We ran HSE06 on the (10-10) surface of Ti3Ir2Zn3 [P-62m] (18.1 Å film) (remark: doubtful: it includes the strain energy of another functional's geometry) and found that its surface energy σ is 2.39 J/m².